Q: What does hybrid DFT (HSE06) give for La₂Mg₄PdPt [Amm2, No. 38]?
A: The polycrystalline longitudinal sound velocity is 4.024 km/s, the polycrystalline transverse sound velocity is 2.165 km/s and the Debye temperature from elastic constants is 250.7 K.

Task: estimate the DFT (PBEsol) result for Ag2RhAu [Cmmm].
Answer: polycrystalline longitudinal sound velocity 4.063 km/s, polycrystalline transverse sound velocity 1.816 km/s and Debye temperature from elastic constants 242.6 K

Task: estimate the MACE-MPA-0 (machine-learned potential) result for Co2FeAl [I4/mmm].
Answer: polycrystalline longitudinal sound velocity 7.024 km/s, polycrystalline transverse sound velocity 3.745 km/s and Debye temperature from elastic constants 548.7 K

Task: estimate the PBEsol+D3 result for BaSr3Po4 [Pm-3m].
Answer: polycrystalline longitudinal sound velocity 3.133 km/s, polycrystalline transverse sound velocity 1.786 km/s and Debye temperature from elastic constants 174.1 K

Q: What does DFT (PBEsol) give for Ge₃Pt₂SiTi₄ [Amm2, No. 38]?
A: The polycrystalline longitudinal sound velocity is 5.603 km/s, the polycrystalline transverse sound velocity is 3.104 km/s and the Debye temperature from elastic constants is 415.6 K.

Task: estimate the DFT (r2SCAN) result for CGeSi₇Sn [Cm, No. 8].
Answer: polycrystalline longitudinal sound velocity 7.237 km/s, polycrystalline transverse sound velocity 4.305 km/s and Debye temperature from elastic constants 529.4 K

Q: What does DFT (PBEsol) give for Cu2AlGaSe2Te2 [C2]?
A: The polycrystalline longitudinal sound velocity is 4.268 km/s, the polycrystalline transverse sound velocity is 2.227 km/s and the Debye temperature from elastic constants is 256.7 K.

Q: What does PET-OMat-S (machine-learned potential) give for MgPtIn [F-43m]?
A: The polycrystalline longitudinal sound velocity is 3.468 km/s, the polycrystalline transverse sound velocity is 1.393 km/s and the Debye temperature from elastic constants is 168.4 K.